DFT results

1. GaN (0001) bearing three F atoms for each four Ga atoms of the top layer, recoil ejection of N from the surface, outward normal impulse on the nitrogen atom, bound to the surface via 4 gallium neighbors and recessed 2.34 Å from the highest atom, recoil energy 11.44 eV, one trajectory in a 1.05 nm² cell at 0 K: r2SCAN molecular dynamics instantaneous restoring force experienced by N at time 4.37 fs 3.40 eV/Å, instantaneous restoring force experienced by N at time 9.12 fs 4.83 eV/Å, instantaneous restoring force experienced by N at time 13.68 fs 5.50 eV/Å, instantaneous restoring force experienced by N at time 20.43 fs 3.84 eV/Å, instantaneous restoring force experienced by N at time 29.15 fs 2.69 eV/Å, instantaneous restoring force experienced by N at time 40.68 fs 0.63 eV/Å
2. TiN(111), with a full layer of F in the places of the next N, recoil ejection of N from the surface, kick along the outward normal to the N atom, which has 6 N-Ti bonds to the surface and lies 2.45 Å below the highest atom, 0.93 nm² cell at 0 K, one trajectory after a recoil of 17.59 eV: r2SCAN molecular dynamics instantaneous restoring force experienced by N at time 37.02 fs 1.88 eV/Å, instantaneous restoring force experienced by N at time 48.81 fs 0.91 eV/Å, instantaneous restoring force experienced by N at time 60.76 fs 0.53 eV/Å, instantaneous restoring force experienced by N at time 77.08 fs 0.20 eV/Å